DFT results

According to LAK on r2SCAN geometries, an H atom (of a hydroxyl; nearest O at 0.980 and 2.12 Å; its O has Ga at 1.89 Å (which has 4 O), Ga at 1.99 Å (5 O)) at interstitial H (charge -1; as a hydroxyl; nearest metals Ga at 2.4 Å, Ga at 2.4 Å, In at 2.8 Å, Ga at 2.9 Å and Ga at 3.0 Å) in amorphous In-Ga-Zn oxide (In:Ga:Zn = 1:2:1) (remark: such values missed their lab check, which had only other elements; a learned potential made the glass; it may ionize in a larger cell; metals trap two of the electrons, and in HSE06 such forms are almost never as stable as charge +1; includes a lasting rearrangement of the glass) has a quadrupole coupling C_Q of ²H of 0.250 MHz and a field-gradient asymmetry η of 0.15.
According to r2SCAN+rVV10, an antiparallel bilayer of GaSe-type AlSe on ZrS2 with its upper layer shifted 7/12 of the cell's long diagonal from AbC CbbC stacking (sites lettered from the bottom, anions in capitals, strained to a common lattice, AbC AccA is at 1/3) (remark: not checked against measurements) has an energy relative to AbC AccA stacking of 16.53 meV per unit cell, an interlayer spacing between the facing atomic planes of 3.281 Å and an electrostatic potential step (vacuum above minus below) of 52.2 mV.
According to HSE06 on r2SCAN geometries, interstitial Li at the Lomer edge dislocation in C in Fd-3m (Burgers vector 1/2⟨110⟩, line along ⟨110⟩, glide plane (001), core structure: 5/7 ring, one defect per 10.1 Å of line) (remark: the same calculation in r2SCAN missed its lab check in Si; the crystal between the cell's cores is strongly sheared) has a binding energy to the dislocation (positive if they attract, Fermi level at mid-gap, charge 0 at the core and +1 in the bulk) of 3.47 eV and a binding energy to the dislocation (positive if they attract, charge +1) of 3.31 eV.
At the r²SCAN level, N at the Σ9 (114)[1-10] symmetric tilt boundary in body-centred cubic W (interstitial segregant, 1.17 atoms/nm² of boundary) shows a shortest N-W distance of 2.04 Å, a Bader charge of the N solute of -1.55 e and an expansion normal to the boundary, relative to the clean one of 0.06 Å.
At the ωB97M-V//ωB97X-D3(BJ) level, the gas-phase protolysis Mo(OH)Cl4 + H2O → Mo(OH)2Cl3 + HCl shows a Eckart tunneling factor at the highest transition state (100 °C) of 1.3, a Eckart tunneling factor at the highest transition state (200 °C) of 1.2, a Eckart tunneling factor at the highest transition state (300 °C) of 1.1 and a Eckart tunneling factor at the highest transition state (400 °C) of 1.1.
According to r²SCAN, an In atom (bonded to 6 O; 3.96 Å from the defect) at an O vacancy with two H 2.1 and 4.1 Å away (charge +2; as one H on metal and a hydroxyl; the missing O was bonded to 1 In and 2 Ga; the metals nearest to the vacant site are Ga at 2.4 Å, In at 2.5 Å, Ga at 2.6 Å, In at 3.2 Å and In at 3.3 Å) in amorphous indium gallium zinc oxide with an atomic ratio of In:Ga:Zn = 3:2:1 (remark: not checked against measurements; a learned potential made the glass; without the cell's charged background, about 0.2 eV higher per unit of positive charge; with the core hole its sign may differ) has an initial-state In 1s binding-energy shift (relative to its element's mean in the defect-free film) of -0.30 eV and an initial-state In 1s binding-energy shift (relative to the same atom without the defect) of -0.01 eV.
At the r2SCAN+rVV10//rev-vdW-DF2 level, the reaction SiBr2CH3* → CH3* + SiBr2* on Mo/Si-terminated tetragonal MoSi2(110) (remark: the same calculation in rev-vdW-DF2 missed its lab check) shows an activation barrier from the adsorbed reactant of 1.56 eV.
According to r²SCAN, Al diffusion along the (21-31) twin boundary in hcp Ru (remark: this method missed its lab check) has a migration barrier of the pair of substitutional Al and a vacancy on Ru sites (along [-12-1-3]) of 1.78 eV, a migration barrier of the pair of substitutional Al and a vacancy on Ru sites (in the plane, perpendicular to [-12-1-3]) of 1.78 eV, a migration barrier of the Al interstitial or interstitialcy (along [-12-1-3]) of 1.46 eV and a migration barrier of the Al interstitial or interstitialcy (in the plane, perpendicular to [-12-1-3]) of 1.98 eV.